DFT results

crystal; space group; theory; result
tetragonal CsF₈K₂Pa; I4̄m2; DFT-r2SCAN; calculated electronic band gap 5.0 eV
CaBiO3; R-3; DFT-r2SCAN; "reflection dip wavelength λ_dip 410 nm; reflectance at the dip 13 %"
orthorhombic Co₂PaSc₂; Immm; DFT-r2SCAN; "reflection dip wavelength λ_dip 450 nm; reflectance at the dip 51 %"
cubic Co₃Mg₃Si₈; F4̄3m; DFT-r2SCAN; "R at λ = 450 nm 51 %; R at λ = 550 nm 49 %; R at λ = 633 nm 50 %; R at λ = 650 nm 51 %"
triclinic CsF₆GeV; P1; r²SCAN+U; m_h* (4° from a) 8.8 mₑ
orthorhombic BiTiZr; Cmcm; DFT-r2SCAN; "6p-projected electron count per Bi site in the occupied bands 3.6; mean energy of the filled bismuth 6p states measured from the Fermi level -3.67 eV"
tetragonal Mg₂Ni₂Y; I4/mmm; DFT-r2SCAN; "L* (CIELAB colour) 82; color coordinate a* 2; CIELAB b* -1; C* value in CIELAB color space 2"
triclinic Cs₂Cu₂P₆O₁₈·8H₂O; P1̄; DFT-HSE06; calculated lowest direct bandgap 4.61 eV
monoclinic C₁₂H₁₄AgN₃O₃S; Pc; r²SCAN+rVV10; "intralayer electron effective mass 2.8 mₑ; electron density-of-states effective mass 5.9 mₑ; effective density of states at the conduction band edge at 300 K 3.6e+20 per cm³; energy distance from the lowest conduction band to the next 0.07 eV; effective hole mass 4.8 mₑ; in-plane hole effective mass 3.2 mₑ"
Ta5Ru; C2/m; DFT-r2SCAN; "spectral width of the hyperbolic regime 0.00 eV; average interband contribution to Im(ε) in the 800–2500 nm range 36"
monoclinic Mo₂Ta₅Ti₅; C2/m; DFT-r2SCAN; "spectral width of the hyperbolic regime 0.00 eV; average interband contribution to Im(ε) in the 800–2500 nm range 59"
monoclinic Br₆CuKSb; C2; r²SCAN+U+rVV10; absolute value of the spin moment μ_S at the Cu site (SOC included) 0.50 Bohr magnetons
rhombohedral AgCu₂La; R3̄m; DFT-r2SCAN; enthalpy of formation -0.1 eV per atom
Na3Ce2NpN6; C2/m; DFT-r2SCAN; enthalpy of formation -1.1 eV per atom
tetragonal Ba₃Br₈Eu; I4/mmm; r²SCAN+rVV10; average volume per atom 36 Å^3/atom
Y2IrAgAl4; Amm2; DFT-r2SCAN; "first-neighbor distance r(Ir–Al) 2.56 Å; first-neighbor distance r(Ag–Al) 2.63 Å; first-neighbor distance r(Y–Ir) 2.90 Å; first-neighbor distance r(Y–Ag) 2.94 Å"
trigonal Fe₈NbW₃; P3m1; DFT-r2SCAN; "ρλ product along the least favorable axis 20.7 ×10⁻¹⁶ Ω m²; degree of transport spin polarisation -1 %"
monoclinic AuHgRbSe₂; P2/c; r²SCAN+rVV10; "rubidium electric field gradient (V_zz) 2.07 ×10²¹ V/m²; asymmetry parameter of the electric field gradient at Rb 0.32; magnitude of the Rb quadrupole coupling constant 6.69 MHz; Rb NQR frequency ν_NQR (highest line) 3.40 MHz; selenium electric field gradient (V_zz) -6.54 ×10²¹ V/m²; asymmetry parameter of the electric field gradient at Se 0.45"
trigonal BiO₆SnTa; P3̄1c; DFT-r2SCAN; "bismuth electric field gradient (V_zz) -3.95 ×10²¹ V/m²; asymmetry parameter of the electric field gradient at Bi 0.00; magnitude of the Bi quadrupole coupling constant 40.3 MHz; Bi NQR frequency ν_NQR (highest line) 6.71 MHz; tin electric field gradient (V_zz) 4.16 ×10²¹ V/m²; asymmetry parameter of the electric field gradient at Sn 0.00"
ZnGeO3; Pnma; r²SCAN + SOC; "energy separation of the spin-split valence bands 0.00 meV; valence-band spin-splitting constant 0.00 eV Å; conduction-band spin splitting Δ_c 0.00 meV; conduction-band spin-splitting constant α 0.00 eV Å"
tetragonal CaIrLa₂Mg; P4/mmm; DFT-r2SCAN; average interband contribution to Im(ε) in the 800–2500 nm range 31
cubic FeMoSn; F4̄3m; DFT-r2SCAN; enthalpy of formation 0.2 eV per atom
rhombohedral IOPaS; R3m; DFT-HSE06; "calculated lowest direct bandgap 1.83 eV; calculated electronic band gap E_g with SOC included 1.08 eV; calculated spin-orbit-corrected direct band-gap energy 1.28 eV"
orthorhombic BiMg₆Zn; Amm2; DFT-r2SCAN; "zinc electric field gradient (V_zz) -3.21 ×10²¹ V/m²; asymmetry parameter of the electric field gradient at Zn 0.71; magnitude of the Zn quadrupole coupling constant 9.47 MHz; Zn NQR frequency ν_NQR (highest line) 2.63 MHz; bismuth electric field gradient (V_zz) -15.5 ×10²¹ V/m²; asymmetry parameter of the electric field gradient at Bi 0.96"
LiThPt2Ga2; P-3m1; DFT-r2SCAN; average volume per atom 18 Å^3/atom
hexagonal GaRu₃Y₂; P6₃/mmc; DFT-r2SCAN; "ε″ (interband, 0.5 eV) 81; ε″ (interband, 0.75 eV) 58; ε″ (interband, 1 eV) 49; ε″ (interband, 1.25 eV) 41; ε″ (interband, 1.5 eV) 34; ε″ (interband, 2 eV) 24"
cubic AgAl₁₂Y₄; Im3̄m; DFT-r2SCAN; bulk elastic modulus 82 GPa
tetragonal CoFe₂P; I4̄; DFT-r2SCAN; average volume per atom 11 Å^3/atom
orthorhombic MoO₆Sr₂V; Cmmm; r²SCAN+U; "energy above the convex hull 16 meV atom⁻¹; crystal density 5.70 g/cc"
monoclinic Cl₈Fe₂Fr; C2/m; r²SCAN+U+rVV10; "francium electric field gradient (V_zz) 10.6 ×10²¹ V/m²; asymmetry parameter of the electric field gradient at Fr 0.17; iron electric field gradient (V_zz) 4.49 ×10²¹ V/m²; asymmetry parameter of the electric field gradient at Fe 0.69"
tetragonal Al₅AuCo₄; P4/mmm; DFT-r2SCAN; ρλ product along the least favorable axis 25.7 ×10⁻¹⁶ Ω m²
orthorhombic LiO₄RhTi; Imma; r²SCAN shifted to the HSE06 gap; "real part of the refractive index for E ∥ a at 589 nm 2.38; refractive index n along [010] at λ = 589 nm 2.47; refractive index at 589 nm for light polarized along c 2.44"